DFT results

| Formula | Space group | Method | Remark | Result |
|---|---|---|---|---|
| Pb6B10O21 | P-1, #2 | r²SCAN | - | me* (DOS) 2.3 mₑ; effective conduction band density of states (300 K) 8.9e+19 cm^-3; gap to the next-higher conduction band 0.52 eV; valence-band hole effective mass 1.6 mₑ; density of states effective mass of holes 2.1 mₑ; valence-band effective DOS at room temperature 7.7e+19 cm^-3 |
| LaMoO4 | I41/a, #88 | r2SCAN+U | - | fully spin-polarised energy range at the top of the valence band 2.55 eV; width of the fully spin-polarized energy window above the CBM 0.45 eV |
| LaYCo4B4 | P4/mmm, #123 | r²SCAN | - | cobalt 3d occupation number per atom 7.8; centroid of the occupied Co 3d PDOS (EF = 0) -2.38 eV; boron 2p occupation number per atom 2.5; centroid of the occupied B 2p PDOS (EF = 0) -3.44 eV |
| Hf2Ti3In3 | Immm, #71 | r²SCAN | - | distance between nearest titanium atoms 2.99 Å; nearest-neighbour Ti–In distance 3.01 Å; distance between nearest hafnium atoms 3.02 Å |
| RuBiAs | P21/c, #14 | r²SCAN | - | real part of the dielectric constant at a wavelength of 633 nm 9.4; imaginary part of the dielectric constant at a wavelength of 633 nm 20 |
| YPtZn2Al | Imm2 | r²SCAN | metallic, and in good metals electrons carry most of the heat | bulk/shear modulus ratio 3.24; speed of sound (longitudinal) 4.22 km s⁻¹; sound velocity vT (shear mode) 1.97 km s⁻¹; average elastic wave velocity vm 2.22 km s⁻¹; Debye temperature θD 252 K; theoretical minimum κL 0.66 W/(m·K) |
| Na6SeO6 | R-3, #148 | r2SCAN shifted to the HSE06 gap | - | refractive index at 589 nm (E ⊥ c) 1.71; index of refraction for c-polarized light (589 nm) 1.77 |
| BaSr3S4 | P4/mmm, #123 | r2SCAN+rVV10 | - | hole effective mass in the ab plane 0.63 mₑ; hole eff. mass (c direction) 2.3 mₑ |
| Ti3ZnAl2 | Cmmm | r²SCAN | - | Al quadrupolar coupling magnitude 9.08 MHz; highest NQR transition frequency for Al 2.72 MHz |
| Th2CoNi | P21/m, #11 | r²SCAN | - | resistivity–mean free path product along the worst axis 17.9 ×10⁻¹⁶ Ω m² |
| RaHg4 | I4/mmm, #139 | r²SCAN | - | hyperbolic bandwidth 0.00 eV; mean ε2 over 800–2500 nm (interband only, no Drude term) 26 |
| La4Pd3Sb8 | P-4m2, #115 | r2SCAN+rVV10 | - | 400–700 nm absorption cross section per volume of a sphere in water in the small-particle limit 21 μm²/μm³; 700–1350 nm absorption cross section per volume of a sphere in water in the small-particle limit 5.9 μm²/μm³ |
| Pu2TiF8 | C2/m, #12 | r2SCAN+U | - | electron band mass 15.00 mₑ |
| ScMgGe | P-62m, #189 | r²SCAN | - | nearest-neighbour Mg–Ge distance 2.69 Å; nearest-neighbour Sc–Ge distance 2.86 Å |
| LaYRu2Sn2 | Cm, #8 | r²SCAN | - | plasma frequency ωp 1.73 eV; root-mean-square Fermi velocity 2.93 ×10⁵ m/s; interconnect figure of merit ρλ 54.4 ×10⁻¹⁶ Ω m²; smallest principal plasma frequency 1.40 eV; ħω_p (max) 2.11 eV; ρλ product along the best axis 41.8 ×10⁻¹⁶ Ω m² |
| RbPaPuO6 | Imma | HSE06 | - | calculated smallest direct gap 2.31 eV |